Er-substituted polar orthorhombic ZrO₂ with Er on 6.25% of cation sites and 1.56% of the O sites vacant to compensate it, stress-free, single Zr₃₀Er₂O₆₃ special quasirandom structure, lowest-barrier path found without constraints for polarization reversal in 32 formula units | r²SCAN+rVV10 (remark: not checked against measurements) | switching barrier 27.1 meV per formula unit